PET-MAD-S 1.6 (machine-learned potential) gives IrPt3Ge2Si2 in Pm (+1% biaxial strain in the (001) plane) an energy difference ΔE with respect to the unstrained lattice of 2.627 meV per atom and an average in-plane stress (tensile positive) of 2.508 GPa. DFT-PBE gives wurtzite InAs in P6₃mc (under biaxial strain of +1.5% in the (0001) plane) an energy difference ΔE with respect to the unstrained lattice of 3.810 meV per atom and an average in-plane stress (tensile positive) of 1.517 GPa.